Calculated properties

gas-phase dissociative electron attachment e⁻ + MgCp2(NH3) → MgCp2⁻ + NH3 | ωB97M-V//ωB97X-D3(BJ) (remark: not checked against measurements) | thermodynamic threshold energy at 0 K: 0.79 eV
amorphous GaZnO_x (Ga/Zn = 1/2), O atom (bonded to 2 Ga and 2 Zn; 2.75 Å from the defect) at an O vacancy (charge 0; the missing O was bonded to 1 Ga and 2 Zn; nearest metals Ga at 1.5 Å, Zn at 1.5 Å, Zn at 1.9 Å, Ga at 3.0 Å and Zn at 3.3 Å) | LAK on r²SCAN geometries (remark: such values missed their lab check; a learned potential made the glass) | NQCC C_Q for ¹⁷O: 2.62 MHz
the gas-phase dissociation YH(OiPr)2⁺ (rearranged) → YH(OiPr)⁺ + OiPr | ωB97M-V//ωB97X-D3(BJ) (remark: not checked against measurements) | dissociation energy D_0: 3.45 eV
hydroxylated ZrO₂(1̄11) of the monoclinic phase, with 4.5 bridging OH groups per nm², reaction O-Ti(OiPr)3* + H2O → O-Ti(OH)(OiPr)2* + iPrOH (co-reactant's ligand exchange; following O-H* + Ti(OiPr)4 → O-Ti(OiPr)3* + iPrOH; the grafted Ti is bonded to two O of the surface), in-plane supercell area of 1.33 nm² | r²SCAN+rVV10 | post-reaction HOMO level of the slab relative to E_vac (any gaseous by-product removed): -6.20 eV | lowest unoccupied energy level of the product slab with respect to vacuum, without any gaseous by-product: -2.11 eV | difference in surface-normal dipole per cell, reacted surface without any gaseous product minus the step's starting surface (positive towards the vacuum): -0.11 e Å
rock salt magnesium monoxide, complex of a scandium atom occupying a magnesium lattice site and a scandium atom occupying a magnesium lattice site, charge-state-specific ground-state geometry | HSE (remark: the supercell may bias an open shell's anisotropy; not checked against measurements) | lowest principal value of the force dipole tensor at defect charge q = +1, Fermi level at the top of the valence band (positive when it dilates the crystal): 7.9 eV | intermediate principal value of the elastic dipole tensor (positive = expansive) for charge state +1, Fermi level at the VBM: 9.2 eV | P_1 in the +1 charge state for E_F = E_v (elastic dipole principal values ordered P_1 ≥ P_2 ≥ P_3, positive for dilatation of the crystal): 12.7 eV
bare θ-TaN(0001), ending in Ta, surface Ta atom (bonded to 3 N, and to O of the adsorbate; level with the adsorbate-free surface's top heavy atom) beside reacted MeOH (split into CH3O (on Ta) and H (on Ta)), areal coverage of 1.12 per square nanometer | PBEsol ΔSCF on r²SCAN+rVV10 geometries (remark: its lab check passed, but had no case like this; the surface is metastable, as it has a lower form; its calibration, in a metal, may not carry over; other products may be lower) | binding energy of the Ta 4f7/2 photoemission line (zero at the Fermi level, calibrated using one measured line): 22.84 eV
hafnium zirconate (HfZrO₄) [No. 7], complex of a carbon atom occupying an oxygen lattice site and a silicon atom occupying a hafnium lattice site, polar orthorhombic phase, Hf and Zr in alternate (001) planes, charge -2, at a 4-fold site of O, C1 symmetry, atom: the defect's C, with 1 Si, 2 Zr, 1 Hf and 2 O as neighbours | r²SCAN (remark: the structure may be metastable in r2SCAN) | maximum eigenvalue of the atom's 3×3 on-site Hessian block (all other atoms frozen): 29.3 eV/Å² | intermediate principal value of the onsite force-constant tensor Φ_ii (all other atoms clamped): 15.9 eV/Å² | on-site force constant along the softest direction (all other atoms fixed): 14.4 eV/Å²
otherwise H-covered diamond(110), reaction NH2* → NH* + H* (decomposition of an adsorbed fragment; the group's H moves to a surface C atom that is bonded to its site) at two bonded surface atoms (C-NH2 and bare C), 1.07 nm² cell | transition-state theory on HSE06-D3(BJ)//r²SCAN+rVV10 (remark: r2SCAN+rVV10 missed its lab check on barriers) | log₁₀ k at 700 °C (barrier crossing, k in s⁻¹): 4.5 | log₁₀ k at 900 °C (barrier crossing, k in s⁻¹): 6.0 | log₁₀ k at 1100 °C (barrier crossing, k in s⁻¹): 7.0
amorphous Si₃N₄ surface terminated with 4.3 NH₂ and 4.3 NH per nm², etch step (*N)Si(OH)3 + H2O(g) → *NH + Si(OH)4(g) (H2O breaking the last Si-N back bond, with a neighbouring group of the surface as the proton's relay; once the site has reacted with 2 H2O), reacting Si initially has nearest neighbors O at 1.62, 1.64 and 1.64 Å and N at 1.75 Å and loses its bond to the one at 1.75 Å, 1.16 nm² cell | r²SCAN+rVV10 (remark: one patch of a glass that a learned potential made; one site of one small amorphous model; the surface is metastable, as it has a lower form) | theoretical initial thin-slab band gap including surface states: 4.05 eV
c-indium sesquioxide, complex of a silicon atom occupying an indium lattice site and a zinc atom occupying an indium lattice site, charge +1, spin 1/2, on the In site with 6 O at a mean 2.19 Å and the In site with 6 O at a mean 2.19 Å, about C1 symmetry, nucleus: Zn with 5 O at 2.03 to 2.21 Å, part of the defect, 4.54 Å from the atom with the most spin | DD-PBE0 on HSE06 geometries (remark: a lower, rearranged state exists) | eQV_zz/h (⁶⁷Zn): -16.3 MHz | spin-up minus spin-down electron count in the atom's Voronoi cell: 0.000 electrons
W(001)/o-Hf₀.₅Zr₀.₅O₂/W(001) capacitor with an excess of 6.0 O/nm², O atom (bonded to 2 Zr at 2.13 to 2.23 Å and 2 Hf at 2.16 to 2.23 Å; 2.8 Å from the defect's centre; 4.1 Å into the orthorhombic Hf0.5Zr0.5O2 from the electrode's outer plane that the polarization points towards) at interstitial F (2.5 Å into the orthorhombic Hf0.5Zr0.5O2 from the electrode's outer plane that the polarization points towards) in a stack | LAK ΔSCF on r²SCAN geometries (remark: atoms' shifts narrowly missed their lab check; one small model of the interface; the stack has a lower, rebuilt form; includes a wider rearrangement of the stack; the shift's zero is unsure by a few tenths of an eV) | ΔE_B(O 1s) relative to the mean defect-free o-Hf₀.₅Zr₀.₅O₂ line at 3–5.5 Å from the metal: 0.22 eV
P42/nmc HfO₂ containing 3.12 cation% Mg, compensating O vacancies on 1.56% and further uncompensated O vacancies on 1.56% of the O sites, cell and ions relaxed to zero stress, single Hf₃₁MgO₆₂ SQS cell | r²SCAN+rVV10 (remark: not checked against measurements; the tetragonal cell is distorted, and is tetragonal only on average) | min(a_pc, b_pc, c_pc): 5.048 Å | pseudocubic lattice parameter b_pc, with a_pc ≤ b_pc ≤ c_pc: 5.048 Å | longest cell edge in the pseudocubic setting: 5.158 Å
splitting of SiH₄* into SiH₃* and H* on Si-terminated RhSi(011) in the MnP structure type, indexed with b < a < c, precovered by 12.6 Si per square nanometre, in-plane cell area 1.58 nm² | harmonic transition-state theory on rev-vdW-DF2 (remark: this method missed its lab check on clean surfaces' barriers; the search may have missed a lower arrangement of the layer) | log10 k_fwd (s⁻¹) at 200 °C: 7.6 | log10 k_fwd (s⁻¹) at 300 °C: 8.2 | log10 k_fwd (s⁻¹) at 400 °C: 8.7 | log10 of the reverse rate constant in s⁻¹ at 300 °C, per site at unit coverages: 2.7 | reactive sticking coefficient at 300 °C (log10): -3.4
the aqueous cleavage of the Si-Si bond of Si(SiH3)2F-SiH3 (a cluster model of silicon) by water (helped by NH3), 3 further explicit waters, etchant at 1 mol/L, associative path | ωB97M-V/C-PCM//B3LYP-D4 (remark: this method missed its lab check; the change with temperature is unreliable) | log10 of the Eyring rate constant per bond (s⁻¹) at 80 °C and 1 M etchant: 3.7
amorphous GaZnO_x (Ga/Zn = 1/5), O atom (neighbours Ga at 1.80 Å (which has 4 O), Zn at 1.89 Å (4 O), Zn at 1.98 Å (4 O)), no defects, quench #3 | LAK ΔSCF on r²SCAN geometries (remark: not checked against measurements; a learned potential made the glass) | O 1s XPS binding energy shift vs. the mean over O atoms in the defect-free film: -0.35 eV
orthorhombic (Pca2_1) Hf₀.₅Zr₀.₅O₂(001) ferroelectric capacitor with O-terminated IrO₂(100) electrodes at zero bias, 8 cation planes thick, ordered alloy, rutile IrO2 strained to fit the film, abrupt single-domain model, polarization counted from cubic fluorite, with 1 O added for each outermost cation at its top interface, polarized toward the top interface, at the interface that the polarization points away from | r²SCAN+rVV10 (remark: not checked against measurements) | interlayer spacing between the last cation layer of the film and the first electrode layer: 1.83 Å | vertical buckling in the electrode's terminating layer at the interface: 0.34 Å | Q_Bader/A of the electrode's nearer half: 0.06 e/nm² | ⟨q_Bader⟩ of the film's outermost O atoms: -1.02 e | signed distance from the film's outermost cation plane to its outermost oxygen atom (outward positive): 1.65 Å
zinc blende cadmium(II) telluride, nickel atom occupying a cadmium lattice site, spin magnetic moments of 2 and 1 μB in charge states 0 and -1, respectively | HSE (remark: from an extrapolated curve; such barriers missed their lab check, and real ones can be far lower) | hole capture barrier E_b (classical, CCD, initial charge state q = -1): 1.31 eV
thermal ALD, film: TiN, starting surface: TiN(100), mixed N/Ti termination, pulse sequence: Ti(C₆H₆)₂, NH₃, H₂, doses: 10 Pa for 2 s then 100 Pa for 10 s then 100 Pa for 10 s, with 5 s purges | a mean-field microkinetic model on r²SCAN+rVV10//rev-vdW-DF2 (worse than guessing on published processes) (remark: this model missed its lab check; the model lacks some of a nitride's states, so a lack of growth may be false; growth from the precursor alone may be false; the model has no sink for the precursor's carbon, so any that stays limits growth; near this end, the lack of growth may be false, as a ligand can't leave in the model) | ALD window start temperature (temperature scan 50 to 400 °C): 300 °C
cubic boron monoarsenide [No. 216], tin at an interstitial site, in the most stable geometry along its diffusion pathway | HSE (remark: not checked against measurements) | relaxation volume in charge state 0: 38.6 Å³
niobium subnitride (Nb₂N) [No. 162], palladium at an interstitial site | r²SCAN | Bader charge on Pd: -0.95 e | Pd magnetic moment: 0 μ_B | relaxation volume: 15.7 Å³ | minimum Pd-Nb distance: 2.44 Å | minimum Pd-N distance: 2.62 Å
single O vacancy near where Al₂O₃ meets the In-terminated (001) face of InP, 5.8 Å into the amorphous Al2O3 from interface 2, the lower cation-terminated (001) face of InP against Al2O3, at a site bonded to 3 Al | TASK (remark: one site in one model; the same calculation in HSE06 missed its lab check) | ε(+1/0) − E_VBM, InP: 1.25 eV
reaction of HF with SiF₃(SbH₂) in water to give SiF₄ and SbH₃, 1 molar in pure water, molecules treated as undissociated, explicit solvent omitted | ωB97M-V/SMD//B3LYP-D4 (remark: checked against only a few measurements; the continuum hydrates HF too weakly) | Gibbs free energy of reaction at 25 °C: -95.0 kJ mol⁻¹ | ΔE_elec of reaction: -87.4 kJ mol⁻¹
amorphous Al₂O₃ with an areal fluorine density of 7.2 atoms/nm², etch step HF(g) → F (on 1 Al) + H (on 1 O), with the surface's O-Al and O-Al parted (HF splitting its H-F bond, starting over Al and O), simulation cell of 1.11 nm² | r²SCAN+rVV10 (remark: one patch of a glass that a learned potential made; the surface is metastable, as it has a lower form) | shift in the cell's outward dipole moment in the adsorbed-product state, referenced to the surface before the step: -0.14 e Å
gaseous styrene | G0W0@ωB97X-D3(BJ)//ωB97X-D3(BJ) | binding energy of occupied level 1 counted down from the HOMO, degenerate levels counted once: 8.6 eV | binding energy of occupied level 2 counted down from the HOMO, degenerate levels counted once: 9.3 eV | binding energy of occupied level 3 counted down from the HOMO, degenerate levels counted once: 10.8 eV | binding energy of occupied level 4 counted down from the HOMO, degenerate levels counted once: 12.2 eV | binding energy of occupied level 5 counted down from the HOMO, degenerate levels counted once: 12.8 eV | binding energy of occupied level 6 counted down from the HOMO, degenerate levels counted once: 13.2 eV
interstitial H near the Si(111)/SiO₂ interface, 0.8 Å into Si, measured from interface 1, 2 Si bonds (q = +1), 1 Si bonds (q = -1) | TASK (remark: one site in one model; a metastable level in HSE06; its depth differs with its charge; the same calculation in HSE06 missed its lab check) | (0/-1) charge transition level above the Si VBM: 0.73 eV
hafnium(IV) sulfide (HfS₂) [No. 164], 1T polytype, uniaxial tension along [21̄1̄0], all other stress components relaxed | r²SCAN+rVV10 | energy relative to the unstrained structure at 1% tensile strain: 1.0 meV per atom | energy relative to the unstrained structure at 2.5% tensile strain: 6.0 meV per atom | energy relative to the unstrained structure at 5% tensile strain: 23.0 meV per atom | energy relative to the unstrained structure at 7.5% tensile strain: 49.2 meV per atom | energy relative to the unstrained structure at 10% tensile strain: 83.5 meV per atom | energy relative to the unstrained structure at 12.5% tensile strain: 124.6 meV per atom
initially bare Au(111), after adsorbing 4.6 Cl per nm², 0.87 nm² cell | r²SCAN+rVV10 (remark: from a provisional projection) | ICOHP_avg,before of retained Au–Au back bonds for surface Au that ends up bonded to 1 added Cl: -0.68 eV | avg. ICOHP (Au–Au back bonds, intact), after modification, surface Au bound to 1 added Cl: -0.67 eV
initially bare Mo(110), then modified (added Br: 7.2 per nm²), recoil ejection of MoBr from the surface, kick along the outward normal to the group MoBr as a whole with ligands that it shared with its neighbours, which has 10 Mo-Mo, 1 Mo-Br and 2 Br-Mo bonds to the surface and whose Mo lies 2.07 Å below the highest atom, 0.84 nm² cell at 0 K, one trajectory after a recoil of 11.04 eV | r²SCAN molecular dynamics | net spin moment inside the atomic spheres of the MoBr at 164.98 fs: 3.92 μ_B | net spin moment inside the atomic spheres of the MoBr at 207.86 fs: 3.99 μ_B | net spin moment inside the atomic spheres of the MoBr at 269.58 fs: 3.82 μ_B | net spin moment inside the atomic spheres of the MoBr at 364.18 fs: 3.91 μ_B
reaction Cu(P(CH3)3)(Cp)* → Cu(Cp)* + P(CH3)3* on Al-terminated θ-CuAl2(001) precovered with 3.3 (Cp) per nm², in-plane cell area 1.83 nm² | harmonic transition-state theory on RPBE//rev-vdW-DF2 (remark: the barrier may be far too high, as the path may not begin at the reactant's lowest pose; the layer rearranges into a higher form than its reference, and a lower one may exist; the search may have missed a lower arrangement of the layer; may be too fast, as any rise to the separated fragments isn't counted; the reactant is unbound in this method, so this means little) | log10 k_fwd (s⁻¹) at 200 °C: -12.5 | log10 k_fwd (s⁻¹) at 300 °C: -8.4 | log10 k_fwd (s⁻¹) at 400 °C: -5.4
monoclinic HfO2 [P21/c], In on Hf's site next to interstitial Cu, charge -1, spin 1/2, about C1 symmetry, nucleus: O with 1 Cu at 1.97 Å, 2 Hf at 2.07 to 2.12 Å and 1 In at 2.20 Å, 1.97 Å from the atom with the most spin | PBEsol on HSE06 geometries (remark: this charge is never the stable one) | ¹⁷O A_iso: -29.7 MHz | ¹⁷O dipolar hyperfine coupling T (A∥ = a_iso + 2T): -13.0 MHz | ¹⁷O nuclear quadrupole coupling e²Qq/h: -2.45 MHz | spin-up minus spin-down electron count in the atom's Voronoi cell: 0.081 electrons
elemental ruthenium (Ru) [No. 194], vacancy-assisted rhodium migration, substitutional on the Ru site, paired with V_Ru | optB86b-vdW on r²SCAN geometries (remark: not checked against measurements) | in-plane migration barrier, (001) plane: 2.30 eV | upper bound on the migration barrier for three-dimensional diffusion: 2.31 eV | E_saddle,max (solute hops) − E_min (solute–vacancy pair): 2.18 eV | vacancy–solute binding energy, positive for attraction: 0.11 eV
lone Re adatom on the H-terminated 4H-SiC(0001) surface, one H per top-layer Si, including reactions with the surface | r²SCAN+rVV10 (remark: this method missed its lab check; it reacts with the surface, and a lower structure may well be missing) | E_b = E_slab + E_atom − E_slab+atom: 3.14 eV